First-principles data

Compound	Symmetry	System	Functional	Remark	Work function φ [eV]	observed
TiNbO4	Cmmm	(010) surface, 6.8 Å film	RPBE	-	3.89	-
PtInGa	F-43m	(110) surface, 4.4 Å film	revPBE	-	3.80	-
CsSi	Cmcm	(001) surface, 9.7 Å film	AM05	-	1.77	-
fcc La	-	(001) surface, 15.4 Å film	PBEsol	-	2.87	La (P63/mmc): work function = 3.3 eV (thermal work function)
Au	-	(311) thin film, about 9 Å thick, with Ag for the outermost Au	PBEsol	-	4.51	-
MoCoSi	F-43m	(110) surface, 3.9 Å film	PBEsol	-	4.69	-
Ge2SSe	-	Sb replacing S (site 1 of 2) in a sheet, 12.5% Sb	PBE	-	4.34	-
HfWO4	Cmmm	(010) surface, 7.0 Å film	r2SCAN	-	3.70	-
Sb2Se2Te	-	neutral Sb monovacancy in a sheet, 35-atom cell	PBEsol	doubtful	5.53	-
Bi3Se4	R-3m	isolated sheet, 2 layers	PBE+D3(BJ)	-	4.57	-
CuO	P42/mmc	(101) surface, 10.3 Å film	PBE+D3(BJ)	-	5.46	CuO (C2/c): work function = 5.34 eV (photoemission)
WMnAs	P4/nmm	(100) surface, 3.8 Å film	PBE	doubtful	4.57	-